First-principles data

## amorphous In-Zn oxide (In:Zn = 2:1), O atom (of a hydroxyl; neighbours Zn at 1.99 Å (which has 4 O), In at 2.15 Å (5 O), Zn at 2.32 Å (5 O); H at 0.987 Å; 0.99 Å from the defect) at interstitial H (charge +1; as a hydroxyl; nearest metals Zn at 2.3 Å, Zn at 2.4 Å, In at 2.7 Å, Zn at 2.9 Å and In at 2.9 Å), 1 eV broadening, energy scale calibrated to ZnO's measured peak
r²SCAN with half a core hole results
remark: not checked against measurements; a learned potential made the glass
O K-edge XAS peak cross-section (1st of 2 peaks): 1.16 Mb
O K-edge XANES peak height (absolute cross section, 2nd of 2 peaks): 1.26 Mb